According to DD-PBE0 on HSE06 geometries, a complex of a silicon vacancy and a substitutional germanium atom (v_Si–Ge_Si) in diamond cubic silicon (Fd-3m, no. 227) (charge +1, spin 1/2, about Cs symmetry, nucleus: Si with 3 Si at 2.34 to 2.37 Å and 1 Ge at 2.40 Å, 5.99 Å from the atom with the most spin) (remark: sensitive to the k-mesh; the isotropic part lacks core polarization) has a ²⁹Si a_iso of -13.3 MHz and an anisotropic ²⁹Si hyperfine constant b (A∥ = a + 2b) of -4.05 MHz. According to HSE06, silicon-site yttrium (Y_Si) in β-silicon nitride (charge -2, spin 1/2, about Cs symmetry, nucleus: Si with 4 N at 1.62 to 1.76 Å, 3.07 Å from the atom with the most spin, mean of 2 alike) (remark: this charge is never the stable one; the isotropic part lacks core polarization) has a ²⁹Si a_iso of -59.1 MHz and an anisotropic ²⁹Si hyperfine constant b (A∥ = a + 2b) of -2.57 MHz. According to HSE06, silicon-site tungsten (W_Si) in 4H-silicon carbide (P6₃mc, no. 186) (4H polytype, charge 0, spin 1, on the quasi-cubic site of Si, about C3v symmetry, nucleus: Si with 4 C at 1.87 to 1.91 Å, 3.03 Å from the atom with the most spin, mean of 3 alike) (remark: the isotropic part lacks core polarization) has a ²⁹Si a_iso of -34.5 MHz and an anisotropic ²⁹Si hyperfine constant b (A∥ = a + 2b) of -1.50 MHz. According to PBEsol on HSE06 geometries, a complex of silicon-site germanium and silicon-site boron (Ge_Si–B_Si) in alpha-quartz silica (P3₂21, no. 154) (charge 0, spin 1/2, about C1 symmetry, nucleus: Si with 4 O at 1.61 to 1.62 Å, 3.92 Å from the atom with the most spin) (remark: the isotropic part lacks core polarization) has a ²⁹Si a_iso of 1.92 MHz and an anisotropic ²⁹Si hyperfine constant b (A∥ = a + 2b) of -0.26 MHz. At the HSE06 level, a missing silicon atom (v_Si) in zinc-blende Si₀.₅Ge₀.₅ (an ordered alloy, charge +1, spin 1/2, about C3v symmetry, nucleus: Si with 4 Ge at 2.40 to 2.41 Å, 2.41 Å from the atom with the most spin, mean of 3 alike) (remark: sensitive to the k-mesh; the isotropic part lacks core polarization) shows a ²⁹Si a_iso of -9.16 MHz and an anisotropic ²⁹Si hyperfine constant b (A∥ = a + 2b) of -4.30 MHz.